Computed values

At the r²SCAN+U level, Na₂Ni₂B₁₂O₂₁ (C2/c) shows a hole mass (along b) of 12 m_e and a hole mass (at 9° from c) of 45 m_e.